compound	space group	method	formation energy per atom [eV atom⁻¹]
RbAlHf$_{2}$S$_{5}$O	Amm2	SevenNet-l3i5 (machine-learned potential)	-1.55